- rocksalt MnO: DFT-PBEsol (remark: not the ground state) magnetic moment 2.3 μ_B/atom
- Co6MoW (P-6m2), biaxial ε∥ = -0.8%, (11-20) plane: DFT-PBE magnetic moment 0.2 μ_B/atom